Computed values

Task: estimate the OFR2 result for Ta at the Nb position (TaNb) (3-fold site) in niobium nitride (NbN) (#189) (site fraction 1/18).
Answer: density of states within about 0.4 eV of the Fermi energy 0.153 states/eV per atom